Simulation summary

## Sr3Co2O6 (R-3c), (10-14) surface
DFT-r2SCAN results
E_surf: 1.11 J/m^2

## monoclinic Ti5TaC6 (C2/m)
PBEsol+DMFT at 600 K with a fixed double counting results
spectral weight on magnetic ions normalised to the total at the poorer edge of the DMFT energy gap, assigned 0 if there is no gap or a broad band sets it: 0.00 %

## trigonal Nb7S8 (P3m1)
DFT-r2SCAN results
E_f: -1.17 eV/atom

## tetragonal Sc4HfN4 (I4/m)
DFT-r2SCAN results
volumetric mass density: 5.97 g/cm^3
energy relative to competing phases: 58 meV atom⁻¹
cohesive energy per atom: 6.52 eV/atom
total DOS at the Fermi energy: 0.26 per eV per atom